compound	case	functional	remark	mean density of states in a window of roughly ±0.2 eV centred on E$_{F}$ [states/eV per atom]
AuNb$_{2}$	slab model of the (100) surface, ~8 Å thick, outermost Nb replaced by Zr	PBEsol	doubtful: the average over energy may be far from the value at the Fermi level itself, and can even change the other way	1.008